Computed values

Q: What does r2SCAN meta-GGA give for vacancy-mediated bismuth diffusion in Al$_3$Sc [#221] (on Al's site, paired with a vacancy of Al)?
A: The Bader charge of Bi in the lowest-energy configuration is -1.23 e, the Bi magnetic moment in the lowest-energy configuration is 0 μ_B, the relaxation volume in the lowest-energy state is 10.5 Å3, the nearest bismuth-scandium separation in the lowest-energy state is 2.88 Å and the nearest bismuth-aluminum separation in the lowest-energy state is 2.94 Å.

Q: What does r2SCAN meta-GGA give for Bi migration by the vacancy mechanism in W2C [P-31m] (on W's site, paired with a vacancy of W)?
A: The Q$_B$(Bi, TS) from Bader charge analysis is 0.40 e, the Bi magnetic moment at the saddle point is 0 μ_B, the relaxation volume at the saddle point is 7.5 Å3, the nearest bismuth-carbon distance at the transition state is 2.63 Å and the nearest bismuth-tungsten distance at the transition state is 2.69 Å.